Sc3Al3PNO6 in No. 8 by r2SCAN+D3(BJ)-ATM (remark: doubtful: the cell and its end members may not have kept one structure) => mixing energy relative to Sc3Al3N2O6 and Sc3Al3P2O6 in the C2/m structure 29.57 meV/atom